HSE06 ΔSCF on r2SCAN+rVV10 geometries gives a surface O atom (bonded to 2 Hf, and to Si of the adsorbate; 1.2 Å below the adsorbate-free surface's top heavy atom) beside reacted Si2Cl6 (split into Cl4Si2 (on O) and 2 × Cl (on Hf)) on hydroxylated m-HfO₂(1̄11) with 2.3 terminal OH, 2.3 bridging OH and 2.3 H₂O per nm² (surface coverage 0.76 nm⁻²) (remark: its lab check passed, but had no case like this; other products may be lower) a binding energy Eb of the oxygen 1s level with respect to the vacuum level of the surface without adsorbates (calibrated to one measured line) of 535.87 eV and an EB(O 1s) − EB(substrate O 1s) of 1.14 eV.